First-principles data

delafossite CuInO2 [R-3m], (11-20) surface, 5.0 Å film | r²SCANh | conduction band minimum below the vacuum level: 3.75 eV